ordered Mg0.25Cd0.75S0.5Te0.5 (Cm) by PET-MAD-S 1.6+D3(BJ) (machine-learned potential) → bulk modulus K 48 GPa
Mg3Zn3S4Se2 (Cm), As_{Se} defect (next to 2 Mg and 2 Zn), 1 in every 6 substituted by DD-r2SCANH (remark: doubtful) → calculated largest energy gap near the Fermi level 2.164 eV
A15 V3Au (Pm-3n), Sc_{V} defect, 1 in every 24 substituted by PET-OMAD-S (machine-learned potential) → substitution energy -0.03 eV
Ti4GeN2 (Cmcm), Pb_{Ti} defect (14-fold site), 1 in every 24 substituted by r2SCAN+SOC → density of states N(E) averaged over approximately E_F ± 0.4 eV 0.494 states/eV per atom
barium magnesium aluminum arsenide Ba2MgAl2As4 (C2/m), (010) facet, 4.0 Å thick by PBEsol → electron affinity (EA) 2.44 eV
Sc-Au-Zn compound ScAu2Zn (Fm-3m), (110) facet, 6.9 Å thick by HISS (remark: doubtful) → electron work function 3.99 eV
Ba2In5Ga3 (P-4m2) by PET-OMAD-S (machine-learned potential) → largest normal-mode wavenumber at the simulation cell's Brillouin-zone center 181.8 1/cm
GeHfO3 (R3m) by PBEsol → volume per atom 13.9 A^3/atom
Mg2MnCl6, O substituting for Cl (next to 1 Mg and 2 Mn) in a sheet, 1 in 18 by LDA → electron affinity (EA) 5.94 eV
ZrTa2WC4 (I-4m2), neutral Zr vacancy, 32-atom cell, from the pure elements by PBEsol → E_form 4.66 eV
molybdenum silicide MoSi2 (Pnma), (001) facet, 8.4 Å thick by LDA → density of states N(E) averaged over approximately E_F ± 0.2 eV 0.266 states/eV per atom
yttrium bismuth sulfide Y5Bi4S (I4/m), neutral V_{Bi} defect, 30 atoms per supercell, pure elements as reference by PBEsol → E_form 2.83 eV
Ag2Al7 (P-31m) by SevenNet-0 (machine-learned potential) → ΔE_f 0.00 eV per atom
GaBNP (C2/m) by MS1 (remark: doubtful: it includes the strain energy of another functional's geometry) → ΔE_f -0.30 eV per atom
Sr-Au-Al compound Sr3Au2Al7 (C2/m) by HSEsol → density of states N(E) averaged over approximately E_F ± 0.4 eV 0.354 states/eV per atom
MgCd2Zn2Se5 (R3m), neutral Cd vacancy (site 1 of 2), 40-atom cell by HSE06 (remark: doubtful: the run may have ended in a false, metastable or unconverged electronic or spin state) → calculated largest energy gap near the Fermi level 1.907 eV, calculated gap between the highest occupied and lowest unoccupied levels 0.000 eV
InGa3Se4, Si substituting for Ga (site 1 of 3) in a sheet, 5.56% Si by HSE06 (remark: doubtful) → electron work function 3.69 eV
Nb-Pt compound NbPt2 (Immm) by HSE03+SOC → density of states N(E) averaged over approximately E_F ± 0.2 eV 0.467 states/eV per atom, mean carrier speed at the Fermi energy 6.860 10⁵ m/s
Mg-Y-Au-Cu compound Mg3Y3AuCu2 (P-62m), (10-10) facet, 6.4 Å thick by r2SCAN+SOC → density of states N(E) averaged over approximately E_F ± 0.2 eV 0.945 states/eV per atom
calcium tin sulfide CaSn2S3 (I4/mmm), (110) facet, 5.7 Å thick by rev-vdW-DF2 → valence band maximum below the vacuum level 4.47 eV
ordered Mg0.75Zn0.25Cu2 (Cm), Li_{Cu} defect (site 3 of 4), 1 in every 24 substituted by PBEsol → substitution energy 0.24 eV
LaY5N6 (C2/m), Sc substituting for La, 1 in 4 by PBEsol → cell length a 5.996 Å, cell length b 10.39 Å, length of lattice vector c 5.997 Å, average nearest-neighbor distance at the 6-coordinate dopant site 2.374 Å, change in cell volume per atom -1.865 %
Y-Rh-Zn compound Y2RhZn6 (P-3m1), (11-20) facet, 11.1 Å thick by HSE12s → calculated band gap 0.00 eV
La-Sc-Ga compound LaSc2Ga2 (I4/mmm), (100) facet, 6.6 Å thick by rMS-RPBEl → density of states N(E) averaged over approximately E_F ± 0.2 eV 1.377 states/eV per atom
TiPt4Se8Te2 (P3m1), neutral Cu_{i} defect, 45-site supercell by PBEsol → density of states N(E) averaged over approximately E_F ± 0.4 eV 0.388 states/eV per atom, net spin magnetization integrated over the cell 0.000 Bohr magnetons, maximum site-projected spin moment 0.000 Bohr magnetons
Ti4Ru (R-3m) by PET-MAD-S 1.6 (machine-learned potential) → ΔE_f -0.38 eV per atom
Li-Nb-Fe-Sn compound LiNbFeSn (F-43m), neutral Nb_{Fe} defect, 32-site supercell by r2SCAN (remark: doubtful: the moment doesn't fit the electron count, so bands are partly filled on this k-mesh) → net spin magnetization integrated over the cell 2.407 Bohr magnetons, maximum site-projected spin moment 1.418 Bohr magnetons
Hf3ZrCN3 (Pm-3m), neutral V_{C} defect, 32-site supercell by r2SCAN → average outward displacement of the defect's nearest neighbors 0.060 Å, maximum change in position of a host atom 0.060 Å
TiHf2C2N (P3m1), Se_{C} defect (next to 3 Hf and 3 Ti), 1 in every 8 substituted by HSEsol → density of states N(E) averaged over approximately E_F ± 0.4 eV 0.219 states/eV per atom
niobium vanadium carbide Nb3V3C4 (Amm2) by PET-MAD-S 1.6 (machine-learned potential) → bulk modulus K 277 GPa
calcium palladium oxide Ca4PdO6 (R-3c), La_{Ca} defect (6-fold site), 1 in every 16 substituted by r2SCAN+D3(BJ) → substitution energy 0.19 eV
Co-Ag-Cu-Ru compound Co4Ag4CuRu3 (Cm) by r2SCAN → D_calc 10.13 g cm⁻³, mean nearest-neighbour distance 2.550 Å, cell length a 9.730 Å, cell length b 5.333 Å, length of lattice vector c 8.008 Å, angle between the a and c axes of the conventional cell 125.3 °